Simulation summary

[r²SCAN+rVV10] orthorhombic RaPuS3 (Pnma, orthorhombic): Vzz at the Ra nucleus = 8.97 ×10²¹ V/m², radium electric field gradient (EFG) asymmetry parameter = 0.90
[r²SCAN] tetragonal BaAuGa2Ge (P4mm, tetragonal): Vzz at the Ge nucleus = -9.54 ×10²¹ V/m², germanium electric field gradient (EFG) asymmetry parameter = 0.06, magnitude of e²qQ/h at the Ge site = 45.2 MHz, highest Ge NQR frequency = 7.54 MHz
[r²SCAN] cubic ScCu4Ag (F-43m, cubic): Vzz at the Sc nucleus = 0.00 ×10²¹ V/m², Vzz at the Cu nucleus = -4.03 ×10²¹ V/m², copper electric field gradient (EFG) asymmetry parameter = 0.00, magnitude of e²qQ/h at the Cu site = 21.5 MHz, highest Cu NQR frequency = 10.7 MHz, Vzz at the Ag nucleus = 0.00 ×10²¹ V/m²
[r²SCAN+U] rhombohedral CsK2Mo3F12 (R-3m, rhombohedral): Vzz at the Cs nucleus = 8.41 ×10²¹ V/m², cesium electric field gradient (EFG) asymmetry parameter = 0.00, magnitude of e²qQ/h at the Cs site = 0.698 MHz, highest Cs NQR frequency = 0.150 MHz, Vzz at the K nucleus = -1.41 ×10²¹ V/m², potassium electric field gradient (EFG) asymmetry parameter = 0.00
[r²SCAN] tetragonal ordered Li2Te0.5S0.5 (P4/mmm, tetragonal): Vzz at the S nucleus = -2.01 ×10²¹ V/m², sulfur electric field gradient (EFG) asymmetry parameter = 0.00, magnitude of e²qQ/h at the S site = 3.37 MHz, highest S NQR frequency = 1.69 MHz
[r²SCAN] monoclinic Ca2CmSbO6 (Pc, monoclinic): Vzz at the Sb nucleus = -2.85 ×10²¹ V/m², antimony electric field gradient (EFG) asymmetry parameter = 0.55, magnitude of e²qQ/h at the Sb site = 37.4 MHz, highest Sb NQR frequency = 10.7 MHz
[r²SCAN+rVV10] orthorhombic RbZnBr3 (Cmc21, orthorhombic): Vzz at the Rb nucleus = 2.06 ×10²¹ V/m², rubidium electric field gradient (EFG) asymmetry parameter = 0.09, magnitude of e²qQ/h at the Rb site = 6.66 MHz, highest Rb NQR frequency = 3.33 MHz, Vzz at the Zn nucleus = -3.62 ×10²¹ V/m², zinc electric field gradient (EFG) asymmetry parameter = 0.40
[r²SCAN] tetragonal SrAlGeF (P4/nmm, tetragonal): Vzz at the F nucleus = 0.57 ×10²¹ V/m², fluorine electric field gradient (EFG) asymmetry parameter = 0.00
[r²SCAN] trigonal BiTiGeO6 (P-31c, trigonal): Vzz at the O nucleus = 8.48 ×10²¹ V/m², oxygen electric field gradient (EFG) asymmetry parameter = 0.86, magnitude of e²qQ/h at the O site = 5.25 MHz, highest O NQR frequency = 1.42 MHz
[r²SCAN] YRuSn3 (I4mm): Vzz at the Y nucleus = 0.35 ×10²¹ V/m², yttrium electric field gradient (EFG) asymmetry parameter = 0.00, Vzz at the Ru nucleus = -0.89 ×10²¹ V/m², ruthenium electric field gradient (EFG) asymmetry parameter = 0.00, magnitude of e²qQ/h at the Ru site = 9.91 MHz, highest Ru NQR frequency = 2.97 MHz
[r²SCAN] orthorhombic Ca2ZnAsP (Cmc21, orthorhombic): Vzz at the Zn nucleus = 2.77 ×10²¹ V/m², zinc electric field gradient (EFG) asymmetry parameter = 0.63, magnitude of e²qQ/h at the Zn site = 8.17 MHz, highest Zn NQR frequency = 2.30 MHz, Vzz at the As nucleus = -10.5 ×10²¹ V/m², arsenic electric field gradient (EFG) asymmetry parameter = 0.35
[r²SCAN+rVV10] triclinic C17H11FN4O3S2 (P-1, triclinic): Vzz at the F nucleus = 27.2 ×10²¹ V/m², fluorine electric field gradient (EFG) asymmetry parameter = 0.17
[r²SCAN+rVV10] rhombohedral FrK2Ag3Bi2 (R-3m, rhombohedral): Vzz at the Fr nucleus = -4.45 ×10²¹ V/m², francium electric field gradient (EFG) asymmetry parameter = 0.00, Vzz at the K nucleus = 1.73 ×10²¹ V/m², potassium electric field gradient (EFG) asymmetry parameter = 0.00, magnitude of e²qQ/h at the K site = 2.53 MHz, highest K NQR frequency = 1.26 MHz
[r²SCAN+rVV10] CsAgPb2Cl6 (P1): Vzz at the Cs nucleus = -4.76 ×10²¹ V/m², cesium electric field gradient (EFG) asymmetry parameter = 0.87, magnitude of e²qQ/h at the Cs site = 0.395 MHz, highest Cs NQR frequency = 0.078 MHz, Vzz at the Ag nucleus = -4.32 ×10²¹ V/m², silver electric field gradient (EFG) asymmetry parameter = 0.74
[r²SCAN] monoclinic Mg4GeS6 (Cc, monoclinic): Vzz at the Ge nucleus = 2.12 ×10²¹ V/m², germanium electric field gradient (EFG) asymmetry parameter = 0.65, magnitude of e²qQ/h at the Ge site = 10.0 MHz, highest Ge NQR frequency = 1.61 MHz
[r²SCAN] orthorhombic BaReO4Cl (Pmn21, orthorhombic): Vzz at the Ba nucleus = 4.91 ×10²¹ V/m², barium electric field gradient (EFG) asymmetry parameter = 0.65, magnitude of e²qQ/h at the Ba site = 28.0 MHz, highest Ba NQR frequency = 15.0 MHz, Vzz at the Re nucleus = 15.7 ×10²¹ V/m², rhenium electric field gradient (EFG) asymmetry parameter = 0.27
[r²SCAN] monoclinic Ba2Ca3Au4 (P21/c, monoclinic): Vzz at the Ba nucleus = -4.43 ×10²¹ V/m², barium electric field gradient (EFG) asymmetry parameter = 0.55, magnitude of e²qQ/h at the Ba site = 25.3 MHz, highest Ba NQR frequency = 13.2 MHz
[r²SCAN] hexagonal Ti3PdPtIn3 (P-6, hexagonal): Vzz at the Ti nucleus = 4.53 ×10²¹ V/m², titanium electric field gradient (EFG) asymmetry parameter = 0.34, magnitude of e²qQ/h at the Ti site = 27.1 MHz, highest Ti NQR frequency = 5.73 MHz, Vzz at the Pd nucleus = 0.84 ×10²¹ V/m², palladium electric field gradient (EFG) asymmetry parameter = 0.14
[r²SCAN] tetragonal Rh4PdZn5 (P4/mmm, tetragonal): Vzz at the Pd nucleus = -2.10 ×10²¹ V/m², palladium electric field gradient (EFG) asymmetry parameter = 0.00, magnitude of e²qQ/h at the Pd site = 33.6 MHz, highest Pd NQR frequency = 10.1 MHz
[r²SCAN] tetragonal Sc2Ti2Sb2N (I4/mmm, tetragonal): Vzz at the N nucleus = 2.45 ×10²¹ V/m², nitrogen electric field gradient (EFG) asymmetry parameter = 0.41, magnitude of e²qQ/h at the N site = 1.21 MHz, highest N NQR frequency = 1.03 MHz
[r²SCAN] monoclinic Y2NiGa2 (C2/m, monoclinic): Vzz at the Ni nucleus = 3.20 ×10²¹ V/m², nickel electric field gradient (EFG) asymmetry parameter = 0.34, magnitude of e²qQ/h at the Ni site = 12.5 MHz, highest Ni NQR frequency = 6.39 MHz
[r²SCAN] hexagonal Zr3CuAl3Ge2 (P-62m, hexagonal): Vzz at the Zr nucleus = 1.15 ×10²¹ V/m², zirconium electric field gradient (EFG) asymmetry parameter = 0.04, magnitude of e²qQ/h at the Zr site = 4.89 MHz, highest Zr NQR frequency = 1.47 MHz, Vzz at the Cu nucleus = -2.05 ×10²¹ V/m², copper electric field gradient (EFG) asymmetry parameter = 0.00
[r²SCAN] tetragonal Cd3SiO5 (P4/nmm, tetragonal): Vzz at the Si nucleus = -1.18 ×10²¹ V/m², silicon electric field gradient (EFG) asymmetry parameter = 0.00
[r²SCAN] hexagonal Y3NiGa5 (P-62m, hexagonal): Vzz at the Y nucleus = -4.92 ×10²¹ V/m², yttrium electric field gradient (EFG) asymmetry parameter = 0.03, Vzz at the Ni nucleus = 3.11 ×10²¹ V/m², nickel electric field gradient (EFG) asymmetry parameter = 0.00, magnitude of e²qQ/h at the Ni site = 12.2 MHz, highest Ni NQR frequency = 6.08 MHz